Compound; Case; Functional; Remark; Result
ZnF₂(110) surface; reaction Zn(CH3)2* → Zn vacancy + Zn(CH3)2(g) at a top Zn atom (originally bonded to 5 F), 1.65 nm² surface cell; RPBE//r2SCAN+rVV10; "not checked against measurements; a state may be metastable"; energy to desorb the etch product -0.48 eV
a-HfO₂ (6.7 OH/nm²); "surface Hf atom (bonded to 6 O, and to N of the adsorbate; 3.8 Å below the adsorbate-free surface's top heavy atom) beside intact adsorbed benzotriazole, 0.84 nm⁻² coverage"; PBEsol ΔSCF on r2SCAN+rVV10 geometries; "its lab check passed, but had no case like this; one small patch, and a learned potential made the glass; less sure for a transition metal in a compound"; Hf 4f7/2 core-level shift with respect to the substrate line -0.25 eV